DFT results

According to GGA-PBEsol, tetragonal LiYSn2 in I4/mmm, #139 has a volume per atom of 23 Å³ per atom.
According to SevenNet-l3i5 (machine-learned potential), monoclinic Cs5HBr4 in C2/m, #12 has a volume per atom of 48 Å³ per atom.
According to r²SCAN, trigonal TaZrC in P3m1, #156 has a volume per atom of 15 Å³ per atom.
At the GGA-PBEsol level, In3AsN2 in Cmc21 shows a volume per atom of 19 Å³ per atom.
At the GGA-PBEsol level, Zr2AlSi2 in Immm shows a volume per atom of 17 Å³ per atom.
At the GGA-PBEsol level, Mg2ZnCdSe4 in Cm (+2% biaxial strain in the (010) plane) shows a volume per atom of 26 Å³ per atom.
At the PET-OMat-S (machine-learned potential) level, monoclinic Li2HgSnTeSe3 in Cm, #8 shows a volume per atom of 29 Å³ per atom.
According to OFR2, trigonal K2SeO3 in P-3m1, #164 has a volume per atom of 19 Å³ per atom.
According to r²SCAN, rhombohedral ordered Cd0.2Zn0.8S0.6Se0.4 in R3m, #160 has a volume per atom of 22 Å³ per atom.
According to r²SCAN, Cs2SrI3Cl in Immm has a volume per atom of 51 Å³ per atom.
According to HSE, triclinic ordered HgIn0.5Al0.5I2 in P1, #1 (+2.25% biaxial strain in the (001) plane) has a volume per atom of 46 Å³ per atom.
At the PET-OMAD-S (machine-learned potential) level, Y3AlN in Pm-3m (-0.8% biaxial strain in the (111) plane) shows a volume per atom of 21 Å³ per atom.
At the vdW-DF3-opt2 level, rhombohedral GeSb2Te4 in R3m, #160 shows a volume per atom of 32 Å³ per atom.
According to HSE, cubic LaOH in F-43m, #216 has a volume per atom of 15 Å³ per atom.
At the LDA level, rhombohedral AlB4P3As2 in R3m, #160 (at 6 GPa) shows a volume per atom of 13 Å³ per atom.
According to HSE, monoclinic CsRb2Ir3S6 in Cm, #8 has a volume per atom of 22 Å³ per atom.
At the r²SCAN level, tetragonal ScCoFeGe2 in I-4m2, #119 (-0.75% biaxial strain in the (001) plane) shows a volume per atom of 15 Å³ per atom.
According to r²SCAN, rhombohedral SrAgNiZn in R3m, #160 has a volume per atom of 22 Å³ per atom.
According to HSE, SrAu2GeS2Se2 in C2 has a volume per atom of 27 Å³ per atom.
According to HISS+SOC, cubic PbZn3S4 in P-43m, #215 has a volume per atom of 23 Å³ per atom.
According to vdW-DF3-opt2, tetragonal Ir3Ge in I4/mcm, #140 has a volume per atom of 14 Å³ per atom.
According to PET-OMAD-S (machine-learned potential), orthorhombic ordered Rb0.5Na0.5Mg0.5Zn0.5As in Pmm2, #25 has a volume per atom of 25 Å³ per atom.
According to r²SCAN, hexagonal MoNi2Al in P6_3/mmc, #194 has a volume per atom of 13 Å³ per atom.
At the PET-MAD-S 1.6 (machine-learned potential) level, tetragonal CsCd4Bi3 in P4/mmm, #123 shows a volume per atom of 34 Å³ per atom.